DFT results

Pd2Te, thin (001)-oriented layer, about 12 Å thick, with Ag for the outermost Pd by HSE06 => DOS within ~0.2 eV of E_F 0.430 states/eV per atom
tetragonal Sc3HfCu2 (P4/mmm), (110)-oriented surface, 6.8 Å film by r²SCAN => DOS within ~0.2 eV of E_F 1.206 states/eV per atom